{"formula": "Y4Ga2O", "sg": "I4/mmm, no. 139", "case": "temperature: 300", "xc": "Boltzmann equation in r²SCAN", "mean ratio of phonon line width to phonon frequency at 300 K (DFT-BTE, r2SCAN) [%]": 22.66}
{"formula": "TiMoN2", "sg": "P6_3/mmc, no. 194", "case": "temperature: 300, grain: 20", "xc": "Boltzmann equation in r²SCAN", "mean ratio of phonon line width to phonon frequency at 300 K (DFT-BTE, r2SCAN) [%]": 2.92, "off-diagonal share of the lattice thermal conductivity at 300 K from r2SCAN Boltzmann transport [%]": 4.46}
{"formula": "Ba3Lu2O6", "sg": "P4_2/ncm, no. 138", "case": "temperature: 300", "xc": "Boltzmann equation in r²SCAN", "mean ratio of phonon line width to phonon frequency at 300 K (DFT-BTE, r2SCAN) [%]": 11.57}
{"formula": "Zn2NBr", "sg": "Pna2_1, no. 33", "xc": "Boltzmann equation in r²SCAN", "mean ratio of phonon line width to phonon frequency at 300 K (DFT-BTE, r2SCAN) [%]": 9.90}